At the DFT (PBEsol) level, TaNbSb$_2$ (space group P1, triclinic) (ordering with P1 symmetry, 69% of pairs unlike) shows an enthalpy of formation of -0.11 eV per atom. According to DFT (PBE), W$_3$MoSi$_8$ (space group C2/m, monoclinic) (under 5 GPa) has a density of states N(E) averaged over approximately E$_F$ ± 0.4 eV of 0.126 states/eV per atom. According to PET-OMat-S (machine-learned potential), RuCoAl (space group I4mm) has a C$_{44}$ of 144.3 GPa, an isotropic Poisson ratio (VRH) of 0.281, a polycrystalline P-wave velocity of 6.114 km/s, a transverse wave speed c$_T$ in a polycrystalline solid of 3.371 km/s and an elastic Debye temperature θ$_D$ of 478.1 K. According to DFT (PBE), Ce$_2$YLuO$_6$ (space group Pm, monoclinic) has a volume per atom of 14.6 Å^3/atom.